{"compound": "W_6 adsorbed on Cl-covered α-cristobalite SiO₂(101) (4.9 Cl/nm²)", "system": "minimum-energy configuration found, non-reacted with the surface", "method": "rev-vdW-DF2", "remark": "the same calculation in r2SCAN+rVV10 missed its lab check; rests on an intact structure that is metastable against reacting with the surface", "cluster binding energy per atom vs. separated adatoms on the surface (positive = bound) [eV]": 4.85, "formation energy per atom with respect to bulk metal [eV]": 3.57, "E_bind per atom, free-atom reference (positive = stable) [eV]": 5.16, "energy required to break up into separate 4- and 2-atom clusters on the surface [eV]": 6.90, "energy required to break up into separate 3- and 3-atom clusters on the surface [eV]": 8.05}
{"compound": "amorphous Al₂O₃ film surface with an areal OH density of 7.2/nm²", "system": "reaction OH* + HCOOH → O2CH* + H2O, 1.11 nm² surface unit cell, gas-phase pressure of 10 Pa", "method": "transition-state theory on r²SCAN+rVV10", "remark": "this method missed its lab check on sticking probabilities; includes a surface proton's move; one patch of a glass that a learned potential made; other bonds change too; the slab has a lower form; with estimated vibrations", "log10 of the net turnover frequency in s⁻¹ at 150 °C, neglecting competing reactions": 3.4, "log10 of the net turnover frequency in s⁻¹ at 250 °C, neglecting competing reactions": 4.4, "log10 of the net turnover frequency in s⁻¹ at 350 °C, neglecting competing reactions": 4.2, "log10 of the net turnover frequency in s⁻¹ at 450 °C, neglecting competing reactions": 4.1}
{"compound": "amorphous InGaZnO4 (cooled at 3 K/ps)", "system": "O atom (bonded to 2 In and 2 Zn at 1.97 to 2.17 Å), defect-free, quenched sample 7", "method": "r²SCAN with semicore states", "remark": "such values missed their lab check; a learned potential made the glass", "electric quadrupole coupling constant C_Q of the O-17 nucleus [MHz]": 1.85}
{"compound": "AlH₃Cl(ads) → AlH₃(ads) + Cl(ads) on the Ru(0001) surface", "method": "RPBE//rev-vdW-DF2", "remark": "this method puts whole depositions too far uphill", "ΔE_r (each adsorbed species calculated separately) [eV]": 0.65}
{"compound": "hexagonal gallium nitride", "system": "Mn_{Ga} center, optimal growth conditions for doping, Mn at -0.39 eV and Ga at -0.27 eV on a chemical-potential scale where the pure elements are 0", "method": "r²SCAN with HSE06 band edges", "remark": "not checked against measurements", "formation energy at the VBM for charge state +2 [eV]": -0.84, "formation energy at the VBM for charge state +1 [eV]": 0.08, "formation energy at the VBM for charge state 0 [eV]": 1.44, "formation energy at the VBM for charge state -1 [eV]": 3.40, "ΔH_f (E_F = E_VBM + E_g/2) [eV]": 1.44}
{"compound": "isolated slab with 8 metal-atom layers built from bulk P21/c Hf₀.₅Zr₀.₅O₂ in the (111) orientation", "system": "alternating Hf and Zr planes, 4 H₂O adsorbed per 49 Å² cell on each surface", "method": "LDA on r²SCAN+rVV10 geometries", "remark": "not checked against measurements", "energy measured from the monoclinic (P21/c) bulk and a reservoir of free H₂O at 0 K [meV per cation]": -100.1}
{"compound": "ruthenium monoaluminide", "space_group": "Pm-3m, no. 221", "system": "Cl at the Al position", "method": "RPBE", "remark": "not checked against measurements", "ΔE_f relative to the most stable Cl site (Ru-rich limit set by E_f = 0 for a native defect) [eV]": 0.00, "ΔE_f relative to the most stable Cl site (Al-rich limit set by E_f = 0 for a native defect) [eV]": 1.63, "formation energy relative to the most stable Cl site, at the midpoint of the chemical potential range [eV]": 0.59}
{"compound": "Ga₂O₃ (amorphous)", "system": "Ga atom (bonded to 5 O; 3.95 Å from the defect) at interstitial H (charge -1; as a hydroxyl; nearest metals Ga at 2.4 Å, Ga at 2.7 Å, Ga at 2.8 Å, Ga at 2.9 Å and Ga at 3.1 Å)", "method": "HSE06 on r²SCAN geometries", "remark": "such values missed their lab check; a learned potential made the glass; metals trap two of the electrons, and in HSE06 such forms are almost never as stable as charge +1", "gallium-71 quadrupolar coupling C_Q [MHz]": -17.4}
{"compound": "Al(111) with a terrace F coverage of 0.9 nm⁻²", "system": "etch step *Al + *F → AlF(g) (the Al is an adatom, and takes F from the terrace), surface area of 1.10 nm² per cell", "method": "r²SCAN+rVV10", "ΔE_ZPE for the activation barrier [eV]": -0.01, "ΔE_ZPE for the reaction to the separated products [eV]": -0.03}
{"compound": "silicon-I", "system": "Pt_{Si} center, spin-polarized, total moment 0 μB at charge state 0 and 1 μB at charge state -1", "method": "DD-r²SCAN", "remark": "the spin is unsure; such values missed their lab check", "vertical luminescence energy for conduction-band electron capture, initial defect charge 0 [eV]": 0.15, "Franck-Condon photoionization energy for electron release from charge -1 [eV]": 0.42, "classical (Franck-Condon) emission energy for radiative hole capture at charge -1 [eV]": 0.73, "vertical optical ionization energy, hole to the valence band, initial charge state 0 [eV]": 1.00}
{"compound": "tungsten trioxide", "space_group": "P2₁/c, no. 14", "system": "Alᵢ center, chemical potentials referenced to the elemental phases", "method": "r²SCAN with HSE06 band edges", "remark": "a lower state may be missing; not checked against measurements", "ΔH_f (E_F = E_VBM + E_g/2) [eV]": -6.86, "favored charge state for the Fermi level at the gap center [e]": 3}
{"compound": "gaseous AlCl(NEt2)⁺", "system": "singlet, cation of: chloro(diethylamido)aluminium", "method": "ωB97X-D3(BJ)", "stockholder (Hirshfeld) charge on Al [e]": 0.73, "stockholder (Hirshfeld) charge on Cl [e]": -0.07, "stockholder (Hirshfeld) charge of the diethylamido ligand [e]": 0.33}